Computed values

cerium gallate (Pm-3m) by HSE -> maximum local spin moment 0.980 Bohr magnetons